Computed values

formula & system & functional & remark & activation barrier from the adsorbed reactant [eV] \\
\hline
adsorbed Co(CH2CHCH2)(CO)3 splitting into adsorbed Co(CH2CHCH2)(CO)2 and adsorbed CO on the Si-terminated (111) facet of CoSi2, precovered with 2.7 N(CH3)2 nm⁻² & 1.49 nm² cell & optB88-vdW//rev-vdW-DF2 & the same calculation in rev-vdW-DF2 missed its lab check on clean surfaces' barriers; the path may rise further; only an estimate, as no saddle converged & 0.38 \\